DFT results

Calculations on a (1 0 -1)-oriented Sc6TeSe5 surface (C2/m, monoclinic) with DFT (r2SCAN) yield a work function of 2.86 eV.
With DFT (r2SCAN), we obtain for the (010) surface of ZrGaGe (Cmcm) a work function of 4.02 eV.
With DFT (r2SCAN), we obtain for a (3 3 1)-oriented MoSc surface (Fd-3m, cubic) a work function of 3.39 eV.
With DFT (r2SCAN), we obtain for a (0 2 1)-oriented Ga3Pd4La2 surface (Cmce, orthorhombic) a work function of 3.11 eV.
With DFT (r2SCAN), we obtain for a (10-10)-oriented Mg2Y Laves phase surface a work function of 3.38 eV.
With DFT (r2SCAN), we obtain for a (1 0 1)-oriented Ni2CaSiP surface (P4/nmm, tetragonal) (NM calculation) a work function of 2.95 eV.
With DFT (r2SCAN), we obtain for a (1 1 1)-oriented AlMn2CrB4 surface (Pmmm, orthorhombic) a work function of 4.83 eV.
Calculations on a (01-15)-oriented Cu3PdMg2 surface (R-3m, rhombohedral) with DFT (r2SCAN) yield a work function of 4.15 eV.
With DFT (r2SCAN), we obtain for a (1 1 1)-oriented Au2Pd3Mg3 surface (Pmmm, orthorhombic) a work function of 4.14 eV.
With DFT-PBEsol, we obtain for a (5 1 0)-oriented Zr3Si surface (P4_2/n, tetragonal) a work function of 3.62 eV.
Calculations on the (100) surface of Hf2Be2Tl (P4/mbm) with DFT (r2SCAN) yield a work function of 3.64 eV.
With DFT (r2SCAN), we obtain for a (1 0 0)-oriented V8N surface (P4_2/mnm, tetragonal) a work function of 4.75 eV.